DFT results

Formula; Space group; Functional; Result
AgLu₂; I4/mmm, #139; r²SCAN; theoretical bandgap 0.00 eV
CPt₃Ti₅; P6₃/mcm, #193; r²SCAN; formation energy from the elements -0.93 eV atom⁻¹